When Ca4MnO6 in R-3c is calculated with r2SCAN meta-GGA, the density is 3.85 g/cm^3, the ΔE vs. competing phases is 16 meV atom⁻¹ and the crystal binding energy relative to isolated atoms is 5.55 eV per atom.

When BeTe2Zn in P-4m2 is calculated with HSE06 hybrid DFT, the calculated direct gap Eg^dir is 2.83 eV, the calculated Eg^SOC is 2.15 eV, the density is 5.36 g/cm^3 and the ΔE vs. competing phases is 26 meV atom⁻¹.

We ran HSE06 hybrid DFT on LaMo2O9Sb in C2/c and found that its formation energy per atom is -2.2 eV per atom.

When Ba2CdTe3 in Pnma is calculated with r2SCAN+rVV10, the density is 5.70 g/cm^3, the ΔE vs. competing phases is -7 meV atom⁻¹ and the crystal binding energy relative to isolated atoms is 3.80 eV per atom.

We ran r2SCAN with independent particles and HSE06's gap, at long wavelengths on Mg2ZnS3 in Cmc21 (gap: HSE06, wavelength: 589, thickness: 500) and found that its index of refraction n(λ → ∞) at the independent-particle level is 2.06 and its long-wavelength birefringence in the independent-particle approximation is 0.014.

We ran r2SCAN meta-GGA on AlCuLiMg in F-43m and found that its formation energy per atom is -0.1 eV per atom.

When a (112) slab of AlFe2Mn in I4/mmm is calculated with r2SCAN meta-GGA, the Ead of O using r²SCAN is -1.172 eV.

When a (112) slab of VW in Cmmm is calculated with r2SCAN meta-GGA, the E_vac − EF is 4.3 eV.

We ran r2SCAN meta-GGA on Au2Cu3 in P4/m and found that its formation energy per atom is 0.0 eV per atom.

We ran r2SCAN meta-GGA on MoN2Ti in P-6m2 and found that its density is 7.26 g/cm^3, its ΔE vs. competing phases is 77 meV atom⁻¹, its crystal binding energy relative to isolated atoms is 6.14 eV per atom and its DOS at the Fermi level is 0.26 per eV per atom.

We ran r2SCAN+rVV10 on Sn4Ti6Zr in P6_3/mmc and found that its formation energy per atom is -0.4 eV per atom.

We ran r2SCAN meta-GGA on SSb4Sc5 in I4/mmm and found that its elongation of the equilibrium crystal shape is 1.01, its flatness of the Wulff polyhedron is 1, its percentage area of the main crystallographic form in the equilibrium habit is 67 %, its average surface energy of the equilibrium crystal shape is 0.47 J/m², its formation energy of a 5-nanometer particle is -1.164 eV per atom and its ECS sphericity is 0.81.

When a (105) slab of Fe3Pt2 in I4/mmm is calculated with r2SCAN meta-GGA, the E_vac − EF is 4.8 eV.

We ran HSE06 without spin-orbit coupling, over all directions on HgCdTeS in R3m (carriers: electrons) and found that its electron effective mass is 0.07 m0.

When Ag2BaO2 in I4_1/amd is calculated with HSE06 hybrid DFT, the average volume per atom is 19 Å^3/atom.

When the (21-30) surface of Ni3Sn in P63/mmc (no spin) is calculated with r2SCAN meta-GGA, the surface energy is 1.7 J/m².